DFT results

HSE06 run on ScGa₂Al₃N₆ [P3m1, trigonal], neutral nitrogen vacancy defect (VN) (site 6 of 6), 36-atom cell, from the pure elements (remark: doubtful: it includes the strain energy of another functional's geometry) finished: formation energy = 4.78 eV
PBEsol run on NbCoAl [Amm2], neutral Co-on-Nb antisite (next to 5 Al, 7 Co and 4 Nb), 36-atom cell, from the pure elements finished: formation energy = 0.85 eV
optB88-vdW run on Hg₅ZnSeTe₅ [P1, triclinic], neutral zinc-on-mercury antisite (ZnHg) (site 3 of 5), 36-atom cell, from the pure elements (remark: doubtful: it includes the strain energy of another functional's geometry) finished: formation energy = -0.50 eV
HSE06 run on Ga2TeS, neutral S vacancy in a sheet, 32-atom cell, from the pure elements (remark: doubtful: it includes the strain energy of another functional's geometry) finished: formation energy = 2.98 eV